formula, space group, theory, result
Ni8Sn2Sb, Immm, r²SCAN, ρλ along the worst axis 16.2 ×10⁻¹⁶ Ω m²
SrCuZn₂F₈, "Cmmm, #65", r²SCAN shifted to the HSE06 gap, refractive index along the a axis at 589 nm 1.48; index of refraction for b-polarized light (589 nm) 1.43; nc(589 nm) 1.49
Mn₂Ni₉Al, "P4/mmm, #123", r²SCAN, magnetic moment on the manganese atom 3.52 μB; magnetic moment on the aluminum atom -0.05 μB
Rb₂Cd₂O₃, "P2₁/c, #14", r²SCAN, formation enthalpy -1.26 eV/atom